Calculated properties

[r²SCAN ΔSCF] w-AlN, B_Al-C_N complex, charge -1, atom: Al with 3 N at 1.90 to 1.93 Å and 1 C at 1.94 Å, 1.9 Å from the defect (remark: such values missed their lab check, which had only other elements): Al 2p core-level shift relative to the perfect crystal = -1.18 eV, initial-state term of ΔEB(Al 2p) (defective minus perfect crystal) = -1.03 eV, core-hole screening component of the aluminum 2p XPS chemical shift vs. the defect-free crystal = -0.15 eV
[HSE06 ΔSCF] Al2O3/SiO2 on Si(001), Al atom (bonded to 5 O at 1.72 to 2.00 Å; 0.9 Å into the amorphous SiO2 from the SiO2/Al2O3 interface nearest the channel's upper face) in a stack (remark: atoms' shifts narrowly missed their lab check; one small model of the interface; the frozen core made Al's shifts 12% off in test molecules; includes this model's interface dipole): Al 2p core-electron binding energy shift (ΔCEBE), with the a-Al2O3 interior average set to zero = 1.02 eV
[r²SCAN ΔSCF on HSE06 geometries] amorphous Al2O3 on amorphous SiO2, Al atom (bonded to 4 O at 1.71 to 1.85 Å; 2.1 Å from the defect's centre; 0.5 Å into the amorphous Al2O3 from the interface) at an O vacancy (charge +2; 0.5 Å into the amorphous SiO2 from the interface) in a stack (remark: atoms' shifts narrowly missed their lab check; one small model of the interface; the frozen core made Al's shifts 12% off in test molecules): Al 2p core-level shift relative to the same atom in the defect-free structure = 2.36 eV
[HSE06 ΔSCF on r²SCAN geometries] α-Al2O3, Sn_Al defect, charge +1, atom: Al with 6 O at 1.83 to 2.04 Å, 2.8 Å from the defect (remark: such values missed their lab check, which had only other elements): Al 2p core-level shift relative to the perfect crystal = 0.62 eV
[PBEsol ΔSCF on HSE06 geometries] pseudomorphic Al0.25Ga0.75N/GaN(0001), Al atom (bonded to 4 N at 1.89 to 1.91 Å; 3.4 Å from the defect's centre; 4.2 Å into the Al0.25Ga0.75N from the interface at the Ga face (0001) of GaN) at interstitial H (charge +1; 5.4 Å into the Al0.25Ga0.75N from the interface at the Ga face (0001) of GaN) in a stack (remark: atoms' shifts narrowly missed their lab check; one small model of the interface; the alloy is an ordered stand-in; the frozen core made Al's shifts 12% off in test molecules): Al 2p core-level shift relative to the same atom in the defect-free structure = 0.35 eV, initial-state contribution to the Al 2p core-level shift relative to the same atom without the defect = 0.34 eV, Al 2p ΔBE, final-state part (with defect minus without, same atom) = 0.01 eV
[PBEsol ΔSCF on r²SCAN geometries] α-quartz SiO2 in P3221, Al on Si's site next to a vacancy of O, charge -1, atom: Al with 3 O at 1.73 to 1.75 Å and 1 Si at 2.51 Å, part of the defect (remark: such values missed their lab check, which had only other elements): Al 2p binding energy minus that of aluminum substituting for silicon in charge state -1 = -0.08 eV
[PBEsol ΔSCF on HSE06 geometries] amorphous Al2O3 on bixbyite In2O3(001), Al atom (bonded to 5 O at 1.82 to 1.94 Å; 5.6 Å into the amorphous Al2O3 from the interface) in a stack (remark: atoms' shifts narrowly missed their lab check; one small model of the interface; the frozen core made Al's shifts 12% off in test molecules): Al 2p core-electron binding energy shift (ΔCEBE), with the a-Al2O3 interior average set to zero = 0.13 eV, initial-state (IS) term of the Al 2p core-level shift (CLS) with the mean line inside the amorphous Al2O3 taken as zero = 0.09 eV, total minus initial-state Al 2p core-level shift (both relative to the mean line inside the amorphous Al2O3) = 0.04 eV
[HSE06 ΔSCF] Al2SiO5 on GaN(0001), Al atom (bonded to 5 O at 1.72 to 2.01 Å; 4.8 Å into the amorphous Al2SiO5 from the interface at the Ga face (0001) of GaN) in a stack (remark: atoms' shifts narrowly missed their lab check; one small model of the interface; the frozen core made Al's shifts 12% off in test molecules): Al 2p core-electron binding energy shift (ΔCEBE), with the a-Al2SiO5 interior average set to zero = 0.06 eV
[PBEsol ΔSCF on HSE06 geometries] Al2O3 on Al0.25Ga0.75N(0001), Al atom (bonded to 3 O at 1.75 to 1.83 Å and 1 Al at 2.54 Å; 1.5 Å from the defect's centre; 3.1 Å into the amorphous Al2O3 from the interface at the N face (000-1) of Al0.25Ga0.75N) at an O vacancy (charge 0; 2.9 Å into the amorphous Al2O3 from the interface at the N face (000-1) of Al0.25Ga0.75N) in a stack (remark: atoms' shifts narrowly missed their lab check; one small model of the interface; the glass has partly ordered; the frozen core made Al's shifts 12% off in test molecules; includes this model's interface dipole): Al 2p binding energy shift referenced to the average in the interior of defect-free Al0.25Ga0.75N = 0.22 eV, initial-state Al 2p CLS vs. the mean line of the defect-free Al0.25Ga0.75N interior = -0.03 eV, ΔEB(Al 2p), final-state component, referred to the average line inside the Al0.25Ga0.75N in the defect-free structure = 0.25 eV
[PBEsol ΔSCF on HSE06 geometries] a-Al2O3/a-In3GaZn2O8 stack, Al atom (bonded to 4 O at 1.69 to 1.99 Å; 3.2 Å from the defect's centre; 1.2 Å into the amorphous Al2O3 from the interface) at an O vacancy with added 2 H (charge +4; 0.3 Å into the amorphous In3GaZn2O8 from the interface) in a stack (remark: atoms' shifts narrowly missed their lab check; one small model of the interface; includes a wider rearrangement of the stack; the passivant doesn't stay bonded at the defect; a lower structure may be missing; the frozen core made Al's shifts 12% off in test molecules): Al 2p core-level shift relative to the same atom in the defect-free structure = 1.41 eV, initial-state contribution to the Al 2p core-level shift relative to the same atom without the defect = 1.34 eV, Al 2p ΔBE, final-state part (with defect minus without, same atom) = 0.07 eV
[PBEsol ΔSCF on r²SCAN geometries] InGaZnO4 in P2/m, Al_Ga-Sn_Ga complex, Ga and Zn ordered in rows, charge +1, atom: Al with 5 O at 1.80 to 2.09 Å, part of the defect (remark: such values missed their lab check, which had only other elements): Al 2p binding energy minus that of aluminum substituting for gallium in charge state 0 = 0.34 eV
[LAK ΔSCF on r²SCAN geometries] a-Al2O3 between two W(110) contacts (6.2 extra O/nm²), Al atom (bonded to 5 O at 1.82 to 2.02 Å; 4.6 Å into the amorphous Al2O3 from the electrode's outer plane) in a stack (remark: atoms' shifts narrowly missed their lab check; one small model of the interface; the stack has a lower, rebuilt form; the shift's zero is unsure by a few tenths of an eV; the frozen core made Al's shifts 12% off in test molecules): Al 2p core-level shift with respect to the mean binding energy in a-Al2O3 3–5.5 Å from the metal = 0.58 eV